At the DFT-LDA level, Lu2FeNi3B4C2 in C222, #21 shows a density of states within about 0.4 eV of the Fermi level of 0.263 states/eV per atom and an energy of mixing from LuNi2B2C and LuFe2B2C in the I4/mmm structure of -28.99 meV/atom.